First-principles data

BaAl₂S₄ (barium thioaluminate) (I422) / HSE06 / calculated smallest direct gap 4.952 eV; vs measured: BaAl2S4 (cubic, Pa-3): band gap 4.1 eV
ordered In₀.₂Al₀.₈P₀.₄As₀.₆ (I-4m2) / PBEsol / hole mass (harmonic mean over directions) 0.256 m_e / shear modulus (Hill average) 38.20 GPa / Young's modulus (Hill average) 97.82 GPa / elastic constant C11 133.9 GPa / elastic constant C12 32.93 GPa